First-principles data

W3MoSe6Te2 (P3m1) (-1.5% biaxial strain in the (0001) plane) was studied in MACE-MPA-0+D3(BJ) (machine-learned potential), where its volume equals 21 Å^3/atom.

TiBi2AlO6 (R3) was studied in MACE-MPA-0 (machine-learned potential) (remark: without LO-TO splitting), where its highest Γ-point phonon frequency equals 594 cm^-1.

Within DFT (LDA), zincblende AlP (+1.5% uniaxial strain along [001], other dimensions held) is found to have an ε(0) of 11. In experiments on unstrained AlP (zincblende, F-43m), the static permittivity is 9.8 (298 K).

Pb2SnTiO6 (Fm-3m) was studied in DFT-PBEsol, where its calculated min. direct gap equals 2.588 eV.

Li4CoF7 (F-43m) was studied in DFT-PBE, where its length of lattice vector a equals 8.365 Å, its ρ equals 2.493 g cm⁻³, its average distance from each atom to its closest neighbor equals 1.855 Å, its minimum first-shell coordination distance d_min of Li equals 1.786 Å and its first-shell Li bond distance (max.) equals 1.894 Å.

Within DFT (LDA), antifluorite Na2O (+3% shear strain between [001] and [110]) is found to have a strain energy per atom of 1.123 meV/atom and a tangential stress of 0.903 GPa.

Eu3Pd4In4 (I-43m) was studied in DFT-PBEsol, where its volume equals 24 Å^3/atom.

La2ScAlO6 (P4/mmm) (at 4 GPa) was studied in DFT-r2SCAN, where its me* equals 0.58 m₀.